Simulation summary

Crystal	Symmetry	Case	Functional	Calculated minimum direct band gap [eV]
C3NH5Br	P-1, triclinic	-	r²SCAN	4.105
calcium nitride hydride (Ca2NH)	R-3m, rhombohedral	(11-20) slab, thickness t = 10.6 Å	r2SCAN+rVV10	1.522
KAg2PSe4 (100) surface	I-42m, tetragonal	thickness t = 6.8 Å	HSE	2.224
ilmenite-type zinc metagermanate (10-11) surface	R-3, rhombohedral	thickness t = 16.5 Å	GGA-PBEsol	1.711